DFT results

With PET-OMAD-S (machine-learned potential), we obtain for SrMg2SnSi (#107) a V/N of 24.6 Å³ per atom.

With r2SCAN meta-GGA, we obtain for YHSSe (#11) a ρ of 4.031 g/cm³, a mean nearest-neighbor separation of 2.097 angstrom, a cell parameter a of 5.631 angstrom, a b of 4.239 angstrom, a lattice constant c of 7.353 angstrom and a β (conventional cell) of 109.4 degrees.

Calculations on Ti3S2Te4 (#156) (pressurized to 4 GPa) with DFT-LDA yield a V/N of 21.2 Å³ per atom.

With HISS, we obtain for RePt2 (#63) a calculated band-gap energy of 0.00 eV.

Calculations on IrRhSn4 (#123) with PET-OMat-S (machine-learned potential) yield a Hill shear modulus of 22.56 GPa, an E_Hill of 63.07 GPa, a C11 of 133.1 GPa, a C12 of 90.45 GPa, a C13 of 86.29 GPa and a C33 of 135.5 GPa.

With MS0, we obtain for CaBeZn2O4 (I-42m) an electron effective mass m* of 0.31 m_e.

Calculations on ZnGaAlSe3Te (#1) with DFT (PBEsol) yield a transverse sound velocity vt of the polycrystalline aggregate of 2.192 km s⁻¹ and a Debye temperature ΘD from the average sound velocity of 247.3 K.

With optPBE-vdW, we obtain for InGaSe2Te (#8) (-0.75% (001) biaxial strain) a lowest zone-center optical phonon frequency (negative if imaginary) of 11.55 1/cm.

Calculations on SnGe3Si6 (#160) (+2.4% (0001) biaxial strain) with r²SCAN0 yield a calculated band-gap energy of 1.42 eV.

With HSE06 hybrid DFT, we obtain for Ni7Hg (Fm-3m) a net spin moment of 0.57 μB per atom.

Calculations on Zr8Co2NiPt (P422) with MS-PBEl yield a calculated band-gap energy of 0.00 eV.

With GW (G0W0 from PBE), we obtain for SrLa2TiO6 (R-3) (on the lattice of CaLa2TiO6) a calculated direct band gap of 5.612 eV.